Calculated properties

Crystal; Symmetry; Functional; Result
BaCu₂Te₂; Pnma; r²SCAN+rVV10; "density 6.81 g/cc; energy relative to competing phases 16 meV atom⁻¹; E_coh per atom 3.97 eV atom⁻¹"
CsNb₃Sb₅; P6/mmm; r²SCAN+rVV10; "density 6.40 g/cc; energy relative to competing phases 46 meV atom⁻¹; E_coh per atom 4.27 eV atom⁻¹; N(E_F) 0.39 per eV per atom"